Calculated properties

crystal	case	method	remark	electromechanical coupling kt² [%]
wz-ZnS with a cation-site Cd concentration of 25%	stress-free, one quasi-random Zn36Cd12S48 cell	r2SCAN+rVV10	not checked against measurements	0.9
wurtzite Al₀.₆₇Sc₀.₃₃N co-doped with Zn (8.33% of cation sites) and Ti (8.33% of cation sites)	stress-free, one quasi-random Al24Sc16Ti4Zn4N48 cell	DFT-PBEsol	the same calculation in r2SCAN+rVV10 missed its lab check; functionals disagree widely	36.9
wz-GaN with a cation-site Er concentration of 33.3%	stress-free, one quasi-random Ga32Er16N48 cell	r2SCAN+rVV10	not checked against measurements	10.7
wurtzite BeO with Mg on 50% of the cation sites	stress-free, one quasi-random Be24Mg24O48 cell	DFT (LDA)	not checked against measurements	24.6
wz-GaN with a cation-site Nd concentration of 4.17%	stress-free, one quasi-random Ga46Nd2N48 cell	DFT-HSE06	not checked against measurements	2.0
wz-GaN with a cation-site In concentration of 50%	stress-free, one quasi-random Ga24In24N48 cell	r2SCAN+rVV10	not checked against measurements	3.4
wurtzite AlN co-doped with Zn (8.33% of cation sites) and Si (8.33% of cation sites)	(0001) film at +3% biaxial strain, one quasi-random Al40Zn4Si4N48 cell	DFT (LDA)	the same calculation in r2SCAN+rVV10 missed its lab check	15.9
wurtzite Al0.67Sc0.33N with Ga on 16.7% of the cation sites	(0001) film at -1% biaxial strain, one quasi-random Al24Sc16Ga8N48 cell	DFT-r2SCAN	the same calculation in r2SCAN+rVV10 missed its lab check	11.6
wurtzite Al0.83Sc0.17N with Ga on 33.3% of the cation sites	stress-free, one quasi-random Al24Ga16Sc8N48 cell	DFT-PBEsol	the same calculation in r2SCAN+rVV10 missed its lab check	7.9
wz-Al₀.₆₇Sc₀.₃₃N with a cation-site Ga concentration of 25%	stress-free, one quasi-random Al20Sc16Ga12N48 cell	DFT (LDA)	the same calculation in r2SCAN+rVV10 missed its lab check	19.1
wurtzite AlN co-doped with B (4.17% of cation sites) and Gd (4.17% of cation sites)	stress-free, one quasi-random Al44B2Gd2N48 cell	DFT-r2SCAN	the same calculation in r2SCAN+rVV10 missed its lab check	6.2
w-GaN	(0001) film at -1% biaxial strain	DFT (LDA)	not checked against measurements	1.2
wurtzite Zn0.67Mg0.33O with Al on 8.33% of the cation sites and compensating vacancies on 4.17% of the cation sites	stress-free, one quasi-random Zn26Mg16Al4O48 cell	DFT-r2SCAN	not checked against measurements	18.2
wurtzite GaN with Gd on 8.33% of the cation sites	(0001) film at +3% biaxial strain, one quasi-random Ga44Gd4N48 cell	r2SCAN+rVV10	not checked against measurements	6.3
wz-AlN with a cation-site Lu concentration of 16.7%	(0001) film at -2% biaxial strain, one quasi-random Al40Lu8N48 cell	DFT (LDA)	the same calculation in r2SCAN+rVV10 missed its lab check	6.7
wz-AlN with a cation-site Sc concentration of 33.3%	(0001) film at +3% biaxial strain, one quasi-random Al32Sc16N48 cell	DFT-PBEsol	the same calculation in r2SCAN+rVV10 missed its lab check; functionals disagree widely	49.7
wurtzite ZnO co-doped with Na (8.33% of cation sites) and In (8.33% of cation sites)	stress-free, one quasi-random Zn40Na4In4O48 cell	DFT-PBEsol	not checked against measurements; the gap is narrow, which makes responses unsure	8.8
wurtzite GaN co-doped with Sr (8.33% of cation sites) and Si (8.33% of cation sites)	stress-free, one quasi-random Ga40Sr4Si4N48 cell	DFT (LDA)	not checked against measurements	2.8
wurtzite Al0.67Sc0.33N with Mg on 4.17% of the cation sites and Ti on 4.17% of the cation sites	stress-free, one quasi-random Al28Sc16Ti2Mg2N48 cell	DFT-r2SCAN	the same calculation in r2SCAN+rVV10 missed its lab check	22.1
wurtzite AlN co-doped with Mg (8.33% of cation sites) and Si (8.33% of cation sites)	(0001) film at +2% biaxial strain, one quasi-random Al40Mg4Si4N48 cell	DFT-r2SCAN	the same calculation in r2SCAN+rVV10 missed its lab check	11.4
wz-AlN with a cation-site Y concentration of 8.33%	(0001) film at 0% biaxial strain, one quasi-random Al44Y4N48 cell	r2SCAN+rVV10	this method missed its lab check	8.9
wurtzite AlN co-doped with Zn (16.7% of cation sites) and Hf (16.7% of cation sites)	(0001) film at +3% biaxial strain, one quasi-random Al32Zn8Hf8N48 cell	DFT (LDA)	the same calculation in r2SCAN+rVV10 missed its lab check	29.4
wurtzite GaN:Sc with 25% cation substitution and Sc columns running along the c axis	stress-free, Ga36Sc12N48 cell	DFT-PBEsol	not checked against measurements	5.6
wurtzite ZnO with Ca on 8.33% of the cation sites	(0001) film at +3% biaxial strain, one quasi-random Zn44Ca4O48 cell	DFT-r2SCAN	not checked against measurements	21.6